An O atom (bonded to 1 In, 1 Ga and 2 Zn at 1.97 to 2.14 Å) in a-InGaZnO4 (cooling rate 3 K/ps) (quenched sample no. 1, free of defects) was studied in r2SCAN (remark: such values missed their lab check; a learned potential made the glass), where its ¹⁷O quadrupole coupling C_Q (eQV_zz/h) equals -1.14 MHz and its asymmetry parameter of the nuclear quadrupole interaction equals 0.78.